According to r2SCAN+rVV10, the reaction [CO2]H* + RuO4 → [CO2]ORuO2(OH)* at a full inhibitor layer of HCOOH (bound by HCOOH + OH* → CHO2* + H2O; 1.4 per nm²) on methylated amorphous SiO2 with 2.8 Si-CH3/nm² and 1.4 OH/nm² (model of SiOCH) (supercell area of 1.45 nm²) (remark: one patch of a glass that a learned potential made; the slab may have a lower form) has a Bader charge of the reacting C atom at the transition state of 1.71 e and a Bader charge of the reacting H atom at the transition state of 0.35 e.
According to r2SCAN + Boltzmann transport with electron-phonon scattering, RhGa3 in #63 (axes a < c < b) (remark: this method missed its lab check) has a phonon-limited resistivity at 295 K (along a) of 52.6 μΩ cm, a phonon-limited resistivity at 295 K (along b) of 27.9 μΩ cm, a phonon-limited resistivity at 295 K (along c) of 27.8 μΩ cm, a phonon-limited resistivity at 295 K (from the conductivity's mean over directions) of 33.0 μΩ cm and an electron mean free path at 295 K, as ρλ over the phonon-limited resistivity of 4.76 nm.
At the DFT (r2SCAN) level, an In atom (bonded to 6 O; 3.37 Å from the defect) at interstitial H (charge -1; as a hydroxyl; nearest metals Zn at 2.5 Å, In at 2.7 Å, In at 2.9 Å, Zn at 3.0 Å and In at 3.4 Å) in low-density amorphous InGaZnO4 (5.24 g/cm³) (remark: not checked against measurements; a learned potential made the glass; the structure isn't a minimum in HSE06; it may ionize in a larger cell; metals trap two of the electrons, and in HSE06 such forms are almost never as stable as charge +1; without the cell's charged background, about 0.2 eV higher per unit of positive charge; with the core hole its sign may differ) shows an initial-state In 1s binding-energy shift (relative to its element's mean in the defect-free film) of 0.08 eV and an initial-state In 1s binding-energy shift (relative to the same atom without the defect) of 0.03 eV.
According to CCSD(T)//ωB97X-D3(BJ), the gas-phase reaction e + ZnF → Zn⁺ + F + 2e (remark: not checked against measurements) has a thermochemical threshold energy at 0 K of 12.33 eV.